DFT results

Compound; System; Theory; Remark; Energy relative to bulk wurtzite (P63mc) and isolated H2O at 0 K [meV per cation]; Polymorph energy of the parent crystal versus bulk wurtzite (P63mc) [meV per cation]
(110) slab in vacuum with 10 cation layers cleaved from bulk rock-salt ZnO (space group Fm-3m); (2×2) surface cell of 51 Å², 5 H2O adsorbed per side; one-shot HSE06 on r2SCAN+rVV10 orbitals and geometries; not checked against measurements; 195.5; 256.7